Calculated properties

At the r2SCAN on r2SCAN+rVV10 geometries level, a free-standing (101) slab of polar orthorhombic (Pca21) HfO$_{2}$ with 8 cation layers (polar axis c, with 1 × (O replaced by 2 F) on each face per 36 Å² cell) (remark: not checked against measurements) shows a total energy of the corresponding bulk phase relative to the bulk m-phase (P21/c) of 61.7 meV per cation.
According to one-shot HSE06 on r2SCAN+rVV10 orbitals and geometries, a free-standing (001) slab of polar orthorhombic (Pca21) Hf$_{0.5}$Zr$_{0.5}$O$_{2}$ with 12 cation layers (polar axis c, Hf and Zr in alternate planes, bare, faces named by its polarization as cut) (remark: not checked against measurements) has a total energy of the corresponding bulk phase relative to the bulk m-phase (P21/c) of 66.7 meV per cation.
At the one-shot HSE06 on r2SCAN+rVV10 orbitals and geometries level, a free-standing (100) film of 6 cation layers cut from cubic (Fm-3m) ZrO2 (bare, held to its symmetry) (remark: not checked against measurements) shows a total energy of the corresponding bulk phase relative to the bulk m-phase (P21/c) of 174.4 meV per cation.